The band of the Si-H stretch of SiH bonded to three Si (the lower in wavenumber of 2 such; 2 modes per cell) at the reacting site after the step Si-H* + Hf(NEtMe)4 → Si-Hf(NEtMe)3* + HNEtMe on Si(111), with one H on each top Si atom (1.2 nm² cell) was studied in rev-vdW-DF2 (remark: the product may have lower forms), where its bond length averaged over the stretching bonds equals 1.513 Å.
The band of the Si-N stretch of NH bonded to Hf and Si (mixed with the motion of the slab's own bonds; one mode per cell) at the reacting site after the step N-H* + HfCp(NMe2)3 → N-Hf(C5H5)(NMe2)2* + HNMe2 on β-Si3N4(0001) surface terminated with 6.0 NH2 and 6.0 NH per nm² (simulation cell of 1.5 nm²) was studied in rev-vdW-DF2 (remark: the product may have lower forms), where its bond length averaged over the stretching bonds equals 1.742 Å.
Within GGA-PBEsol, the band of the symmetric Ru-C stretch of CH bonded to two C and Ru (one mode per cell) at the reacting site after the step O-H* + Ru(EtCp)(dmpd) → O-Ru(EtCp)* + Hdmpd (dmpd = 2,4-dimethylpentadienyl) on hydroxylated (101) face of α-cristobalite SiO2 with 4.9 OH nm⁻² present as single silanols (simulation cell of 1.6 nm²) (remark: the product may have lower forms) is found to have a bond length averaged over the stretching bonds of 2.094 Å.
Within r2SCAN+rVV10, the band of the antisymmetric C-H stretch of CH3 bonded to N (2 modes per cell) at the reacting site after the step Ge-H* + SiMe3(NMe2) → Ge-NMe2* + SiHMe3 on Ge(100)-(2×1), with one H on each dimer atom (1.3 nm² cell) (remark: the product may have lower forms) is found to have a bond length averaged over the stretching bonds of 1.095 Å and a Cartesian interatomic force constant along the bond of 29.1 eV/Å².
The band of the Mo-F stretch of F bonded to Mo (mixed with the bend of OH bonded to two Al; the higher in wavenumber of 2 such; one mode per cell) at the reacting site after the step O-H* + MoF6 → O-MoF5* + HF on hydroxylated α-Al2O3(0001) surface with 15.3 bridging OH groups per nm² (simulation cell of 1.4 nm²) was studied in rev-vdW-DF2 (remark: the product may have lower forms), where its bond length averaged over the stretching bonds equals 1.881 Å.
The band of the N-H stretch of NH bonded to three Ga (one mode per cell) at the reacting site after the step H2O(g) → OH* + H* (at two bonded surface atoms (bare Ga and bare N)) on clean GaN(10-10) (simulation cell of 1.3 nm²) was studied in rev-vdW-DF2 (remark: the product may have lower forms), where its bond length averaged over the stretching bonds equals 1.031 Å.
The band of the Si-H stretch of SiH bonded to Ge and two Si (one mode per cell) at the reacting site after the step GeH4(g) → GeH3* + H* (at the two atoms of one dimer (bare Si and bare Si)) on clean Si0.75Ge0.25(001)-2×1 (2.4 nm² cell) was studied in rev-vdW-DF2 (remark: the product may have lower forms), where its bond length averaged over the stretching bonds equals 1.506 Å.
The band of the Ge-H stretch of GeH3 bonded to Si (one mode per cell) at the reacting site after the step GeH4(g) → GeH3* + H* (at the two atoms of one dimer (bare Si and bare Si)) on clean Si0.25Ge0.75(001)-2×1 (simulation cell of 2.5 nm²) was studied in GGA-PBEsol (remark: the product may have lower forms), where its bond length averaged over the stretching bonds equals 1.537 Å.